1. TiVRu2 in #123: RPA@r2SCAN enthalpy of mixing ΔH_mix from the Pm-3m end members VRu and TiRu 13.26 meV/atom